DFT results

1. Zn2RbAsTe in I4mm: HSE06 with spin-orbit coupling difference between the minimum direct gap and the fundamental gap (HSE06+SOC) 0.05 eV, valley splitting at the valence band maximum (HSE06) 0.000 meV
2. CdTlAsTe3 in R3m: HSE06 with spin-orbit coupling difference between the minimum direct gap and the fundamental gap (HSE06+SOC) 0.22 eV, valley splitting at the valence band maximum (HSE06) 170 meV
3. CdTl2As2Te5 in P3m1: HSE06 with spin-orbit coupling difference between the minimum direct gap and the fundamental gap (HSE06+SOC) 0.19 eV, valley splitting at the valence band maximum (HSE06) 85 meV
4. tungsten sulfide tetrabromide in I4: HSE06 with spin-orbit coupling difference between the minimum direct gap and the fundamental gap (HSE06+SOC) 0.08 eV, valley splitting at the valence band maximum (HSE06) 63 meV
5. AlInBi2Se6 in P3m1: HSE06 with spin-orbit coupling difference between the minimum direct gap and the fundamental gap (HSE06+SOC) 0.10 eV, valley splitting at the valence band maximum (HSE06) 0.000 meV
6. Bi2BrF5 in Pm: HSE06 with spin-orbit coupling difference between the minimum direct gap and the fundamental gap (HSE06+SOC) 0.10 eV, valley splitting at the valence band maximum (HSE06) 226 meV
7. Ca2PbCl6 in P-31m: HSE06 with spin-orbit coupling difference between the minimum direct gap and the fundamental gap (HSE06+SOC) 0.00 eV
8. PbAg3SI3 in R3m: HSE06 with spin-orbit coupling difference between the minimum direct gap and the fundamental gap (HSE06+SOC) 0.02 eV, valley splitting at the valence band maximum (HSE06) 0.000 meV
9. Pb3Ga4O14P2 in P321: HSE06 with spin-orbit coupling difference between the minimum direct gap and the fundamental gap (HSE06+SOC) 0.33 eV, valley splitting at the valence band maximum (HSE06) 24 meV
10. TlBiO2 in P4mm: HSE06 with spin-orbit coupling difference between the minimum direct gap and the fundamental gap (HSE06+SOC) 0.38 eV, valley splitting at the valence band maximum (HSE06) 26 meV
11. ZrRb2As2 in Ibam: HSE06 with spin-orbit coupling difference between the minimum direct gap and the fundamental gap (HSE06+SOC) 0.00 eV
12. HgI2 in Cmc21: HSE06 with spin-orbit coupling difference between the minimum direct gap and the fundamental gap (HSE06+SOC) 0.20 eV, valley splitting at the valence band maximum (HSE06) 0.000 meV
13. PbYO2Cl in I4mm: HSE06 with spin-orbit coupling difference between the minimum direct gap and the fundamental gap (HSE06+SOC) 0.13 eV, valley splitting at the valence band maximum (HSE06) 22 meV
14. BiCd4O(BO3)3 in Cm: HSE06 with spin-orbit coupling difference between the minimum direct gap and the fundamental gap (HSE06+SOC) 0.52 eV, valley splitting at the valence band maximum (HSE06) 15 meV
15. tungsten tetrachloride oxide in I4: HSE06 with spin-orbit coupling difference between the minimum direct gap and the fundamental gap (HSE06+SOC) 0.04 eV, valley splitting at the valence band maximum (HSE06) 16 meV
16. ordered In0.5Al0.5As in R3m: HSE06 with spin-orbit coupling difference between the minimum direct gap and the fundamental gap (HSE06+SOC) 0.00 eV, valley splitting at the valence band maximum (HSE06) 0.000 meV
17. Pt3Pb2Se6 in P3m1: HSE06 with spin-orbit coupling difference between the minimum direct gap and the fundamental gap (HSE06+SOC) 0.24 eV, valley splitting at the valence band maximum (HSE06) 85 meV
18. LuI2Br in C2/m: HSE06 with spin-orbit coupling difference between the minimum direct gap and the fundamental gap (HSE06+SOC) 0.05 eV
19. SnAgTeI in P3m1: HSE06 with spin-orbit coupling difference between the minimum direct gap and the fundamental gap (HSE06+SOC) 0.10 eV, valley splitting at the valence band maximum (HSE06) 0.000 meV